RPBE gives Al4Fe5Si(105) surface (#123) (remark: on (105), next to Al and Fe) a dissociation barrier of adsorbed N2 (RPBE) of 2.16 eV, a dissociative adsorption barrier of gas-phase N2 (RPBE) of 1.77 eV, a dissociative chemisorption energy of N2 with fragments on neighbouring sites at the RPBE level of 0.43 eV and a transition-state energy ETS for dissociative adsorption of N2 with the RPBE functional of 1.77 eV.